- Ge5Sn (I-4m2): DFT-LDA density of states within about 0.2 eV of the Fermi level 0.044 states/eV per atom
- CuInSn (P3m1): DFT (PBE) density of states within about 0.2 eV of the Fermi level 0.358 states/eV per atom, mean Fermi velocity 10.60 10⁵ m/s
- RuPdGeSi (P21): WC density of states within about 0.2 eV of the Fermi level 0.158 states/eV per atom
- TaWN₂ (P3̄m1): DFT (PBE) density of states within about 0.2 eV of the Fermi level 0.416 states/eV per atom, mean Fermi velocity 5.896 10⁵ m/s
- ZrTiSi₂ (Pmmm), at 6 GPa: r2SCAN meta-GGA (remark: doubtful: the k-mesh, or the interpolation on it, may be too coarse) density of states within about 0.2 eV of the Fermi level 0.436 states/eV per atom, mean Fermi velocity 5.542 10⁵ m/s
- Cu₂O₃ (Pn3̄m): DFT (PBEsol) density of states within about 0.2 eV of the Fermi level 0.842 states/eV per atom
- TiHfCN (P4/mmm): DFT (PBEsol) density of states within about 0.2 eV of the Fermi level 0.282 states/eV per atom, mean Fermi velocity 6.896 10⁵ m/s
- D022 TiAl₃ (I4/mmm), uniaxial ε_[110] = -2.4%, ε⊥ = 0: DFT-LDA density of states within about 0.2 eV of the Fermi level 0.404 states/eV per atom, mean Fermi velocity 4.818 10⁵ m/s, energy relative to the unstrained cell 8.681 meV/atom, uniaxial stress, positive in tension -7.849 GPa
- In2AsSb (C222), -1.5% uniaxial strain along [100]: DFT (PBEsol) density of states within about 0.2 eV of the Fermi level 0.398 states/eV per atom, energy relative to the unstrained cell 1.168 meV/atom, uniaxial stress, positive in tension -1.030 GPa
- MnFeCo₂Ni₄ (Pmm2): AM05 density of states within about 0.2 eV of the Fermi level 1.121 states/eV per atom, spin polarisation near the Fermi level -1.72 %, largest spin moment on one atom 2.762 μB
- SnReSe4 (P-3m1): DFT (PBE) density of states within about 0.2 eV of the Fermi level 0.445 states/eV per atom, spin polarisation near the Fermi level 57.64 %, largest spin moment on one atom 0.837 μB
- Sr₂PtO₂S₂ (Imm2), uniaxial ε_[001] = +1%, ε⊥ = 0: DFT (PBEsol) (remark: doubtful) density of states within about 0.2 eV of the Fermi level 0.150 states/eV per atom
- AsSbSeTe₂ (Imm2): PBEsol+D3 density of states within about 0.2 eV of the Fermi level 0.600 states/eV per atom
- FePtPdNi (Pmmm), +3% biaxial strain in the (001) plane: DFT (PBE) density of states within about 0.2 eV of the Fermi level 0.904 states/eV per atom, mean Fermi velocity 2.841 10⁵ m/s, spin polarisation near the Fermi level -58.00 %, largest spin moment on one atom 3.212 μB, energy relative to the unstrained cell 16.75 meV/atom, mean in-plane stress, positive in tension 6.091 GPa
- Nb₃Ga (Pm3̄m): DFT (PBEsol) (remark: doubtful: the k-mesh, or the interpolation on it, may be too coarse) density of states within about 0.2 eV of the Fermi level 1.125 states/eV per atom, mean Fermi velocity 3.374 10⁵ m/s
- AuZr2 (I4/mmm): DFT-LDA (remark: doubtful) density of states within about 0.2 eV of the Fermi level 0.524 states/eV per atom, mean Fermi velocity 4.474 10⁵ m/s
- WN (P63/mmc), +2.25% uniaxial strain along [1-100], other dimensions held: DFT (PBE) density of states within about 0.2 eV of the Fermi level 0.329 states/eV per atom, energy relative to the unstrained cell 9.654 meV/atom, uniaxial stress, positive in tension 13.79 GPa
- VTiSi₂ (Cmmm), at the lattice parameters of HfTiSi₂: r²SCAN+rVV10 density of states within about 0.2 eV of the Fermi level 0.743 states/eV per atom
- Mn₃FeGe₄ (R3), at 4 GPa: DFT (PBEsol) density of states within about 0.2 eV of the Fermi level 0.560 states/eV per atom, spin polarisation near the Fermi level -49.36 %, largest spin moment on one atom 2.046 μB
- cubic BaPbO₃ (Pm3̄m): DFT-LDA (remark: doubtful) density of states within about 0.2 eV of the Fermi level 0.133 states/eV per atom
- Zr₃CN₂ (P3̄m1): DFT (PBEsol) density of states within about 0.2 eV of the Fermi level 0.309 states/eV per atom
- TaAg₃ (Pm3̄m): DFT (PBE) density of states within about 0.2 eV of the Fermi level 1.857 states/eV per atom, mean Fermi velocity 2.151 10⁵ m/s, elastic constant C11 122.2 GPa, elastic constant C12 121.9 GPa, elastic constant C44 47.96 GPa
- IrPt₃Si₄ (Pm): r2SCAN meta-GGA density of states within about 0.2 eV of the Fermi level 0.219 states/eV per atom
- CeAlSn (I4₁md), under biaxial strain of -2.4% in the (001) plane: vdW-DF-cx density of states within about 0.2 eV of the Fermi level 2.119 states/eV per atom, spin polarisation near the Fermi level 79.71 %, largest spin moment on one atom 0.814 μB
- AuAg₂Sn (P6̄m2): WC density of states within about 0.2 eV of the Fermi level 0.425 states/eV per atom, mean Fermi velocity 9.621 10⁵ m/s
- Y₂InP₃ (P6̄m2): DFT (PBEsol) density of states within about 0.2 eV of the Fermi level 0.208 states/eV per atom
- Ni₂ZnC (Fm3̄m): DFT (PBEsol) density of states within about 0.2 eV of the Fermi level 0.761 states/eV per atom, mean Fermi velocity 3.118 10⁵ m/s
- Ti₄Hf₂CN (P3̄m1): r²SCAN+rVV10 density of states within about 0.2 eV of the Fermi level 0.737 states/eV per atom
- Au (Im3̄m): DFT-LDA (remark: doubtful) density of states within about 0.2 eV of the Fermi level 0.276 states/eV per atom
- FeI₂, 2D sheet: DFT-LDA density of states within about 0.2 eV of the Fermi level 1.303 states/eV per atom, spin polarisation near the Fermi level -94.47 %, largest spin moment on one atom 3.229 μB
- C15 ZrV₂ (Fd3̄m), -3.6% biaxial strain in (001), no Poisson relaxation: r2SCAN meta-GGA density of states within about 0.2 eV of the Fermi level 1.661 states/eV per atom, energy relative to the unstrained cell 42.87 meV/atom, mean in-plane stress, positive in tension -12.68 GPa
- Cu₃Sn (P6₃/mmc): DFT-LDA density of states within about 0.2 eV of the Fermi level 0.248 states/eV per atom